[GFN1-xTB (tight binding)] 6H-SiC, started as P63mc (form 2): structural energy difference relative to the R3m form = -1.34 meV/atom